We ran r2SCAN+rVV10 with HSE06 band edges on P4/mmm Sr2Nb5O9(001) on P-62m SrAs(10-10) (remark: this method failed a lab check: a barrier's change between two metals on one substrate) and found that its n-type Schottky barrier is -0.02 eV and its p-type Schottky barrier is 0.59 eV.
When VSb2 on In2AsP(001) is calculated with r2SCAN with HSE06 band edges (remark: this method failed its lab check), the n-type Schottky barrier is 0.05 eV and the p-type Schottky barrier is 0.71 eV.
We ran r2SCAN with HSE06 band edges on Nb4N5/CdZnTe2 (001) (remark: this method failed its lab check) and found that its n-type Schottky barrier is 0.76 eV and its p-type Schottky barrier is 0.72 eV.
When a face-centered cubic Au (100) contact on triclinic In4Sn3O12 (001) is calculated with r2SCAN+rVV10 with HSE06 band edges (remark: this method failed a lab check: a barrier's change between two metals on one substrate), the n-type Schottky barrier is 0.29 eV and the p-type Schottky barrier is 2.49 eV.